Calculated properties

We ran r2SCAN+U on the (110) monoclinic nickel tungstate surface and found that its specific surface energy is 1.00 J/m².

We ran G₀W₀@HSE06 on CdAlSbTe in #160 and found that its smallest direct quasiparticle gap from G0W0 on top of HSE06 is 2.02 eV and its E_g^dir − E_g (HSE06+G0W0) is 0.00 eV.

We ran r2SCAN+U on K2Mo2O7 in P-1 and found that its calculated minimum direct band gap is 3.85 eV.

We ran r2SCAN+rVV10 on As2TeSe2 in C2/m and found that its theoretical density is 5.55 g/cm3, its energy relative to the most stable decomposition products is 2 meV atom⁻¹ and its crystal binding energy relative to isolated atoms is 2.90 eV atom⁻¹.

We ran DFT-r2SCAN on Fe6CoSi in #160 and found that its shear modulus is 83 GPa and its Young modulus is 216 GPa.

We ran DFT-r2SCAN on AgZn2GaS4 in I-42m and found that its net magnetic moment μ is 0.00 μB/atom.

We ran DFT-r2SCAN on Li2SO4·H2O in #4 and found that its net magnetic moment μ is 0.00 μB/atom.

We ran the RPA on formation and cohesion (on r2SCAN's orbitals) on BaSnS2 in #14 (remark: from white Sn) and found that its RPA energy of formation ΔE_f is -1.53 eV atom⁻¹.

When Mo2S3 in P21/m is calculated with DFT-r2SCAN (remark: the magnetic order is undecided), the net magnetic moment μ is 0.03 μB/atom.

When the (116) Ti4AlSi7 surface in #119 is calculated with DFT-r2SCAN, the work function Φ is 4.37 eV.

We ran DFT-r2SCAN on BaMg4Si3 in #123 and found that its net magnetic moment μ is 0.00 μB/atom.

When the (310) Ga2AlAsSe3 surface in #8 is calculated with r2SCAN+rVV10, the specific surface energy is 0.70 J/m².

We ran r2SCAN+rVV10 on NaLa(CO3)2 in #26 and found that its B_0 is 81 GPa.

We ran DFT-HSE06 on ordered Ba0.5Ca0.5F2 in #36 and found that its calculated minimum direct band gap is 8.47 eV and its calculated band gap in the presence of spin-orbit coupling is 8.44 eV.

When Ag2MgSiSe2S2 in #5 is calculated with DFT-r2SCAN, the theoretical density is 4.36 g/cm3, the energy relative to the most stable decomposition products is 66 meV atom⁻¹ and the crystal binding energy relative to isolated atoms is 3.57 eV atom⁻¹.

When Y3PSe2 in #71 is calculated with DFT-r2SCAN, the net magnetic moment μ is 0.00 μB/atom.